Computed values

clean Ru(0001) surface, C atom (in C7H9; bonded to 3 H and C) of the adsorbed product of the step Ru(EtCp)2 → Ru(EtCp)* + EtCp*, coverage = 0.99/nm2
functional: r2SCAN on r2SCAN+rVV10 geometries
remark: the product may have lower forms
Bader charge of C (ground state): 0.05 e
Bader charge of C (with the core hole, counting its charge): -1.10 e
adsorbate's gain of Bader electrons with the core hole (which overstates the charge transfer): 0.64

α-cristobalite SiO2(101) with 4.9 single silanols per nm², C atom (in C6H17N3Zr; bonded to 3 H and N; one of 5 alike) of the adsorbed product of the step O-Zr(NMe2)3* + O → O-Zr(NMe2)2(NMeCH2)* + OH (earlier: Zr(NMe2)4 binds at O-H and loses NMe2 as HNMe2), coverage 0.61 per nm²
functional: r2SCAN on r2SCAN+rVV10 geometries
remark: the product may have lower forms
Bader charge of C (ground state): 0.39 e
Bader charge of C (with the core hole, counting its charge): -0.75 e
adsorbate's gain of Bader electrons with the core hole (which overstates the charge transfer): 0.08
range of the initial-state C 1s shifts over the like atoms (highest less lowest): 0.31 eV

clean monoclinic ZrO$_{2}$($\bar{1}$11) slab, C atom (in C12H29N3Ta; bonded to 2 H, N and C; one of 4 alike) of reacted Ta(NtBu)(NEt2)3 (split into C12H29N3Ta (on O and Zr) and C4H10N (on Zr)), coverage = 0.56/nm2
functional: r2SCAN on r2SCAN+rVV10 geometries
remark: other products may be lower
Bader charge of C (ground state): 0.37 e
Bader charge of C (with the core hole, counting its charge): -0.74 e
adsorbate's gain of Bader electrons with the core hole (which overstates the charge transfer): 0.16
range of the initial-state C 1s shifts over the like atoms (highest less lowest): 0.18 eV

TiN(111) with a complete NH monolayer at the would-be N positions, C atom (in C6H18N3Ti; bonded to 2 H, N and C; one of 2 alike) of the adsorbed product of the step N-Ti(NEtMe)3* + NH3 → N-Ti(NH2)(NEtMe)2* + HNEtMe (earlier: Ti(NEtMe)4 binds at N-H and loses NEtMe as HNEtMe), coverage = 1.08/nm2
functional: r2SCAN on r2SCAN+rVV10 geometries
remark: an idealized termination; the product may have lower forms
Bader charge of C (ground state): 0.38 e
range of the initial-state C 1s shifts over the like atoms (highest less lowest): 0.15 eV

hydroxyl-covered monoclinic HfO$_{2}$(001) with a bridging OH density of 7.6 × 10¹⁴ cm⁻², C atom (bonded to H, N and C; one of 2 alike) of intact adsorbed pyridine, coverage = 0.95/nm2
functional: r2SCAN on r2SCAN+rVV10 geometries
Bader charge of C (ground state): 0.49 e
Bader charge of C (with the core hole, counting its charge): -0.71 e
adsorbate's gain of Bader electrons with the core hole (which overstates the charge transfer): 0.14
range of the initial-state C 1s shifts over the like atoms (highest less lowest): 0.20 eV

4H-carborundum, Pd$_{Si}$ center, 4H structure, charge state +2, at the silicon site coordinated by 4 carbon atoms at 1.89 to 1.90 Å
functional: r2SCAN
Bader charge of C (mean over 4 atoms 2.0 Å from the defect's centre): -1.99 e
Bader charge of Si (mean over 11 atoms 3.1 Å from the defect's centre): 2.73 e
Bader charge of C (one atom 4.8 Å from the defect's centre): -2.68 e

adsorbate-free cubic-phase TaN(100) with structural distortion, C atom (bonded to 2 H and 2 C; 2.7 Å above the adsorbate-free surface's top heavy atom) of intact adsorbed BuSH, coverage = 0.65/nm2
functional: r2SCAN on r2SCAN+rVV10 geometries
remark: the thin slab distorts; the surface is metastable, as it has a lower form; the hole is probably overscreened in this small cell
Bader charge of C (with the core hole, counting its charge): -1.05 e
adsorbate's gain of Bader electrons with the core hole (which overstates the charge transfer): 0.53

hexagonal vanadium disilicide (VSi$_{2}$) (No. 180), C at a vacancy trap on the V sublattice, C coordinated by 4 Si and 1 V
functional: r2SCAN
Bader charge of C: -2.68 e
Bader volume of C: 13.9 Å³

clean MgO(100) slab, C atom (bonded to 3 H and C; one of 2 alike) of intact adsorbed iPrOH, coverage = 0.71/nm2
functional: r2SCAN on r2SCAN+rVV10 geometries
Bader charge of C (ground state): -0.01 e
Bader charge of C (with the core hole, counting its charge): -1.08 e
adsorbate's gain of Bader electrons with the core hole (which overstates the charge transfer): 0.08
range of the initial-state C 1s shifts over the like atoms (highest less lowest): 0.07 eV

β-Si$_{3}$N$_{4}$(0001) (6.0 NH$_{2}$/nm², 6.0 NH/nm²), C atom (in a molecule with no bond to the surface; bonded to 3 C and Ru; one of 2 alike) of intact adsorbed Ru(EtCp)2, coverage = 0.67/nm2
functional: r2SCAN on r2SCAN+rVV10 geometries
Bader charge of C (ground state): -0.11 e
Bader charge of C (with the core hole, counting its charge): -1.20 e
adsorbate's gain of Bader electrons with the core hole (which overstates the charge transfer): 0.05

clean (010) face of orthorhombic NiSi (Pnma, shortest axis b), C atom (bonded to H and 2 C, and to Si of the surface; one of 2 alike) of intact adsorbed CpH, coverage = 0.89/nm2
functional: r2SCAN on r2SCAN+rVV10 geometries
remark: the thin slab distorts; the surface is metastable, as it has a lower form
Bader charge of C (ground state): -0.66 e
Bader charge of C (with the core hole, counting its charge): -1.32 e
adsorbate's gain of Bader electrons with the core hole (which overstates the charge transfer): 0.54
range of the initial-state C 1s shifts over the like atoms (highest less lowest): 0.15 eV

w-aluminium nitride, C$_{N}$–C$_{N}$, charge 0, atom: C with 4 Al at 1.93 to 2.00 Å, part of the defect
functional: r2SCAN
Bader charge of C (ground state): -2.33 e

bare Ir(111), C atom (in C8H20N2Si; bonded to 3 H and C; one of 4 alike) of reacted SiH2(NEt2)2 (split into C8H20N2Si (on Ir) and 2 × H (on Ir)), coverage 0.63 per nm²
functional: r2SCAN on r2SCAN+rVV10 geometries
remark: other products may be lower
Bader charge of C (ground state): 0.05 e
range of the initial-state C 1s shifts over the like atoms (highest less lowest): 0.41 eV

hydroxylated rutile SnO2(110), with 4.7 terminal OH and 4.7 bridging OH per nm², C atom (in C2H5Ga; bonded to 3 H and C) of the adsorbed product of the step O-H* + O-GaEt2* → (O)2GaEt* + C2H6 (earlier: GaEt3 binds at O-H and loses Et as C2H6), coverage 0.78 per nm²
functional: r2SCAN on r2SCAN+rVV10 geometries
remark: the product may have lower forms
Bader charge of C (ground state): 0.05 e
Bader charge of C (with the core hole, counting its charge): -1.07 e
adsorbate's gain of Bader electrons with the core hole (which overstates the charge transfer): 0.14

hydroxylated wurtzite ZnO(0001) (5.6 bridging OH/nm²), C atom (bonded to 3 H and N; C-N 1.46 Å; one of 4 alike) of intact adsorbed Hf(NMe2)4, coverage = 0.92/nm2
functional: r2SCAN on r2SCAN+rVV10 geometries
remark: the slab has an unscreened polarization field; a bond of the surface opens
Bader charge of C (ground state): 0.33 e
Bader charge of C (with the core hole, counting its charge): -0.78 e
adsorbate's gain of Bader electrons with the core hole (which overstates the charge transfer): 0.15
range of the initial-state C 1s shifts over the like atoms (highest less lowest): 0.08 eV

adsorbate-free In$_{2}$O$_{3}$(111) in the bixbyite structure, C atom (bonded to O and 2 C, and to O of the surface) of intact adsorbed acetylacetone (enol), coverage = 0.56/nm2
functional: r2SCAN on r2SCAN+rVV10 geometries
remark: at best metastable, as a reacted form is lower
Bader charge of C (ground state): 0.90 e
Bader charge of C (with the core hole, counting its charge): -0.16 e
adsorbate's gain of Bader electrons with the core hole (which overstates the charge transfer): 0.63

beta-Ga$_{2}$O$_{3}$ (010) (clean surface), C atom (in C4H10Ga; bonded to 3 H and C; 3.0 Å above the adsorbate-free surface's top heavy atom) of reacted GaEt3 (split into C4H10Ga (on O) and C2H5 (on Ga)), coverage = 0.73/nm2
functional: r2SCAN on r2SCAN+rVV10 geometries
remark: the surface is metastable, as it has a lower form; other products may be lower
Bader charge of C (ground state): 0.04 e
Bader charge of C (with the core hole, counting its charge): -1.11 e
adsorbate's gain of Bader electrons with the core hole (which overstates the charge transfer): 0.15

clean W(110) surface, C atom (in C5H13O2Si; bonded to 3 H and C) of reacted Si(nPr)(OMe)3 (split into C5H13O2Si (on W) and CH3O (on W)), coverage = 0.67/nm2
functional: r2SCAN on r2SCAN+rVV10 geometries
remark: other products may be lower
Bader charge of C (ground state): 0.07 e

InGaZnO$_{4}$ (amorphous, 6.9 surface OH per nm²), C atom (in C8H19N2OW; bonded to N and 3 C; one of 2 alike) of the adsorbed product of the step O-W(NtBu)2(NMe2)* + H2O → O-W(NtBu)2(OH)* + HNMe2 (earlier: W(NtBu)2(NMe2)2 binds at O-H and loses NMe2 as HNMe2), coverage = 0.86/nm2
functional: r2SCAN on r2SCAN+rVV10 geometries
remark: one small patch, and a learned potential made the glass; the surface is metastable, as it has a lower form; the product may have lower forms
Bader charge of C (ground state): 0.41 e
Bader charge of C (with the core hole, counting its charge): -0.68 e
adsorbate's gain of Bader electrons with the core hole (which overstates the charge transfer): 0.19
range of the initial-state C 1s shifts over the like atoms (highest less lowest): 0.28 eV

dimerized Si(100) (2×1) with a monolayer of H, one on each dimer atom, C atom (in C8H18N2Ni; bonded to 3 H and C; C-C 1.52 Å; one of 4 alike) of the adsorbed product of the step Si-H* + Ni(iPr-amd)2 → Si-Ni(iPr-amd)* + HiPr-amd (iPr-amd = N,N'-diisopropylacetamidinato), coverage = 0.85/nm2
functional: r2SCAN on r2SCAN+rVV10 geometries
remark: the product may have lower forms
Bader charge of C (ground state): 0.21 e
Bader charge of C (with the core hole, counting its charge): -1.11 e
adsorbate's gain of Bader electrons with the core hole (which overstates the charge transfer): 0.20
range of the initial-state C 1s shifts over the like atoms (highest less lowest): 0.28 eV

bare Al(111), C atom (bonded to 3 H and C; one of 2 alike) of intact adsorbed AlMe2(OiPr), coverage 0.91 per nm²
functional: r2SCAN on r2SCAN+rVV10 geometries
remark: the hole is probably overscreened in this small cell
Bader charge of C (with the core hole, counting its charge): -1.09 e
adsorbate's gain of Bader electrons with the core hole (which overstates the charge transfer): 0.47

hexagonal dipalladium silicide (Pd$_{2}$Si) (No. 189), C$_{i}$ center, most favorable position, C surrounded by 2 Si and 3 Pd atoms
functional: r2SCAN
Bader charge of C: -1.54 e
Bader volume of C: 10.8 Å³

clean (100) surface of germanium with p(2×2) ordering of buckled dimers, C atom (bonded to 3 H and C) of intact adsorbed Pt(MeCp)Me3, coverage = 0.78/nm2
functional: r2SCAN on r2SCAN+rVV10 geometries
remark: partly dissociated, with a bond stretched by over 18%; at best metastable, as a reacted form is lower
Bader charge of C (ground state): 0.01 e
Bader charge of C (with the core hole, counting its charge): -1.15 e
adsorbate's gain of Bader electrons with the core hole (which overstates the charge transfer): 0.21

clean Rh(111) surface, C atom (bonded to 3 H and N; one of 3 alike) of intact adsorbed AlH3(NMe3), coverage = 1.01/nm2
functional: r2SCAN on r2SCAN+rVV10 geometries
remark: partly dissociated, with a bond stretched by over 18%
Bader charge of C (ground state): 0.22 e